First-principles data

| crystal | symmetry | case | method | near-Fermi-level density of states (DOS, window half-width ≈ 0.4 eV) [states/eV per atom] |
|---|---|---|---|---|
| hexagonal Ti5Sn3 | P63/mcm | Ge_Sn, 1 of 12 replaced | vdW-DF2 | 0.954 |